We ran r2SCAN on Cr at the Ru(0001)/β-Si3N4(0001) coincidence interface (one solute atom per 1.58 nm², matched at 25:3 surface cells, rotated by 30°, Si3N4 strained by 2.6% and 2.6%) (remark: not checked against measurements; an idealized interface, with no sites tried inside the Si3N4; the fracture surfaces are metastable) and found that its free-surface segregation energy from a substitutional site in bulk Ru (negative if bound) (solute on the Ru fracture surface) is -0.40 eV. We ran r2SCAN on the Y atom at the [1-210]-axis symmetric tilt grain boundary on the (10-12) plane of hcp Ru (one solute atom per 0.69 nm²) (remark: not checked against measurements) and found that its free-surface segregation energy from a substitutional site in bulk Ru (negative if bound) (solute at its most stable site on either fracture surface) is -3.99 eV.